Simulation summary

[RPBE] silicon volume diffusion in crystalline fcc aluminum (remark: the same calculation in r2SCAN missed its lab check): migration energy of the Si–vacancy pair on Al sites = 0.52 eV